We ran PBEsol, harmonic on Sm2InGe2 (P4/mbm) and found that its maximum phonon frequency (PBEsol) is 224 1/cm, its PBEsol minimum phonon frequency ω_min (negative if imaginary, otherwise set to 0) is 0 1/cm, its lowest zone-centre optic phonon wavenumber calculated with PBEsol (negative when imaginary) is 68 1/cm, its average Ge vibrational frequency (PBEsol) is 150 1/cm, its PBEsol rms displacement of Ge along one axis at 298 K is 0.091 angstrom and its PBEsol rms displacement of Ge along one axis at 0 K is 0.0424 angstrom.